Calculated properties

When MoPtAgAl (space group F-43m) is calculated with DFT-PBEsol, the lowest optical phonon at the zone centre (negative if imaginary) is 118.8 cm⁻¹.
When Sc3S4 (space group I-43d) is calculated with MACE-MPA-0 (machine-learned potential), the lowest optical phonon at the zone centre (negative if imaginary) is 49.03 cm⁻¹.
We ran DFT-PBEsol on RbKPb2P2 (space group P3m1) and found that its lowest optical phonon at the zone centre (negative if imaginary) is 28.43 cm⁻¹.
We ran PET-MAD-S 1.6 (machine-learned potential) on HgZn3S2Te2 (space group R3m) and found that its lowest optical phonon at the zone centre (negative if imaginary) is 23.72 cm⁻¹.
We ran MACE-MPA-0 (machine-learned potential) on V6GaN (space group R-3) and found that its lowest optical phonon at the zone centre (negative if imaginary) is 80.63 cm⁻¹.
When H3Te2 (space group P1) is calculated with r2SCAN+D3(BJ), the lowest optical phonon at the zone centre (negative if imaginary) is 27.80 cm⁻¹.
We ran SevenNet-l3i5 (machine-learned potential) on MoPtTi (space group Cmmm) (remark: doubtful: it relaxed to a cell whose proportions differ from the given one's by over 8%) and found that its lowest optical phonon at the zone centre (negative if imaginary) is 72.08 cm⁻¹.
When C5H12Cl2N4OZn (space group P-1) (pressurized to 3 GPa) is calculated with r2SCAN+D3(BJ), the lowest optical phonon at the zone centre (negative if imaginary) is 44.76 cm⁻¹.